Simulation summary

With r2SCAN, we obtain for Ba₂AlSbO₆ (Fm3̄m, No. 225) a temperature coefficient of the valence band edge at 300 K (fixed lattice) of 0.26 meV/K, a zero-point renormalization of the valence band maximum at fixed lattice parameters of 237 meV and a valence band edge shift at 300 K (fixed lattice) of 274 meV.

With r2SCAN, we obtain for BeGeAsP (I2₁2₁2₁, No. 24) a conduction band edge slope dE_c/dT at 300 K with fixed lattice parameters of -0.16 meV/K, a zero-point renormalization of the conduction band minimum at fixed lattice parameters of -41 meV and a conduction band edge shift at 300 K (fixed lattice) of -69 meV.

Calculations on FeSi₄P₄ (P1, No. 1) with r2SCAN yield a temperature coefficient of the valence band edge at 300 K (fixed lattice) of 0.11 meV/K, a zero-point renormalization of the valence band maximum at fixed lattice parameters of 36 meV and a valence band edge shift at 300 K (fixed lattice) of 52 meV.

Calculations on wurtzstannite Cu₂ZnSnS₄ with r2SCAN yield a temperature coefficient of the valence band edge at 300 K (fixed lattice) of -0.03 meV/K, a zero-point renormalization of the valence band maximum at fixed lattice parameters of 13 meV and a valence band edge shift at 300 K (fixed lattice) of 2 meV.